With r2SCAN+rVV10 and r2SCAN, we obtain for In2ZnTe3Se [P1] (remark: signs depend on the cell's orientation) a piezoelectric coefficient d21 of 1.2 pC/N, a piezoelectric coefficient d22 of -1.7 pC/N, a piezoelectric coefficient d23 of 0.5 pC/N, a piezoelectric coefficient d24 of 3.4 pC/N, a piezoelectric coefficient d25 of -6.1 pC/N and a piezoelectric coefficient d26 of -0.2 pC/N.
Calculations on Ca2AsPO7 [Cm] with r²SCAN (remark: signs depend on the cell's orientation) yield a piezoelectric coefficient d31 of -0.8 pC/N, a piezoelectric coefficient d32 of 0.7 pC/N, a piezoelectric coefficient d33 of -1.6 pC/N and a piezoelectric coefficient d35 of 0.1 pC/N.
Calculations on Mo2V4O13 [P1] with r2SCAN+U and HSE06 (remark: signs depend on the cell's orientation) yield a piezoelectric coefficient d31 of 0.2 pC/N, a piezoelectric coefficient d32 of -2.1 pC/N, a piezoelectric coefficient d33 of 4.8 pC/N, a piezoelectric coefficient d34 of -5.9 pC/N, a piezoelectric coefficient d35 of 8.4 pC/N and a piezoelectric coefficient d36 of -3.1 pC/N.
With r2SCAN+U and HSE06, we obtain for V4O7F5 [P1] (remark: signs depend on the cell's orientation) a piezoelectric coefficient d11 of 3.0 pC/N, a piezoelectric coefficient d12 of 0.4 pC/N, a piezoelectric coefficient d13 of -2.7 pC/N, a piezoelectric coefficient d14 of 4.3 pC/N, a piezoelectric coefficient d15 of -12.4 pC/N and a piezoelectric coefficient d16 of -10.2 pC/N.
Calculations on ordered Bi2Te2.5S0.5 [Cm] with r2SCAN+rVV10 and r2SCAN (remark: signs depend on the cell's orientation) yield a piezoelectric coefficient d11 of -10.9 pC/N, a piezoelectric coefficient d12 of 0.0 pC/N, a piezoelectric coefficient d13 of 1.7 pC/N, a piezoelectric coefficient d15 of -0.7 pC/N, a piezoelectric coefficient d24 of 20.0 pC/N and a piezoelectric coefficient d26 of -30.6 pC/N.
Calculations on Cu2SiSe3 [Cc] with r²SCAN (remark: signs depend on the cell's orientation) yield a piezoelectric coefficient d11 of 0.7 pC/N, a piezoelectric coefficient d12 of 0.0 pC/N, a piezoelectric coefficient d13 of -0.7 pC/N, a piezoelectric coefficient d15 of -0.8 pC/N, a piezoelectric coefficient d24 of 0.6 pC/N and a piezoelectric coefficient d26 of 0.0 pC/N.
Calculations on CdZnTeSe [Cc] with r2SCAN+rVV10 and r2SCAN (remark: signs depend on the cell's orientation) yield a piezoelectric coefficient d11 of 0.1 pC/N, a piezoelectric coefficient d12 of 0.1 pC/N, a piezoelectric coefficient d13 of 0.2 pC/N, a piezoelectric coefficient d15 of -3.3 pC/N, a piezoelectric coefficient d24 of 3.5 pC/N and a piezoelectric coefficient d26 of 0.8 pC/N.
Calculations on Mo2Ca3O7 [Cc] with r2SCAN+U and HSE06 (remark: signs depend on the cell's orientation) yield a piezoelectric coefficient d31 of 2.3 pC/N, a piezoelectric coefficient d32 of 2.6 pC/N, a piezoelectric coefficient d33 of -4.5 pC/N and a piezoelectric coefficient d35 of -0.5 pC/N.
With r²SCAN, we obtain for Ag5AuF8 [I-4] (remark: signs depend on the cell's orientation) a piezoelectric coefficient d14 of -5.7 pC/N, a piezoelectric coefficient d15 of -22.3 pC/N, a piezoelectric coefficient d31 of -13.2 pC/N and a piezoelectric coefficient d36 of -24.4 pC/N.
Calculations on Cd2SeS [P-4m2] with r2SCAN+rVV10 and r2SCAN (remark: signs depend on the cell's orientation) yield a piezoelectric coefficient d15 of 12.1 pC/N and a piezoelectric coefficient d31 of 6.0 pC/N.
Calculations on ordered Sr0.5Ca1.5Sn [Pmc2_1] with r²SCAN (remark: signs depend on the cell's orientation) yield a piezoelectric coefficient d15 of 5.7 pC/N, a piezoelectric coefficient d24 of -6.1 pC/N, a piezoelectric coefficient d31 of 0.8 pC/N, a piezoelectric coefficient d32 of -4.3 pC/N and a piezoelectric coefficient d33 of 4.2 pC/N.
Calculations on ordered Hf0.25Zr0.75O2 [P1] with r²SCAN (remark: signs depend on the cell's orientation) yield a piezoelectric coefficient d11 of -0.2 pC/N, a piezoelectric coefficient d12 of -0.2 pC/N, a piezoelectric coefficient d13 of 0.3 pC/N, a piezoelectric coefficient d14 of 0.1 pC/N, a piezoelectric coefficient d15 of -0.1 pC/N and a piezoelectric coefficient d16 of -8.0 pC/N.
With r²SCAN, we obtain for alpha-eucryptite (LiAlSiO4) [R3] (remark: signs depend on the cell's orientation) a piezoelectric coefficient d11 of 0.1 pC/N, a piezoelectric coefficient d14 of 0.1 pC/N, a piezoelectric coefficient d15 of -0.9 pC/N, a piezoelectric coefficient d22 of 0.3 pC/N, a piezoelectric coefficient d31 of -0.4 pC/N and a piezoelectric coefficient d33 of 0.8 pC/N.
Calculations on β-NaFeO2-type lithium indium disulfide with r²SCAN (remark: signs depend on the cell's orientation) yield a piezoelectric coefficient d15 of -11.7 pC/N, a piezoelectric coefficient d24 of -8.2 pC/N, a piezoelectric coefficient d31 of -2.9 pC/N, a piezoelectric coefficient d32 of -5.3 pC/N and a piezoelectric coefficient d33 of 7.8 pC/N.
With r²SCAN, we obtain for half-Heusler BiCoZr (remark: signs depend on the cell's orientation) a piezoelectric coefficient d14 of -14.1 pC/N.
With r2SCAN+rVV10 and r2SCAN, we obtain for Ag2CuVTe4 [P-42m] (remark: signs depend on the cell's orientation) a piezoelectric coefficient d14 of 13.5 pC/N and a piezoelectric coefficient d36 of 23.6 pC/N.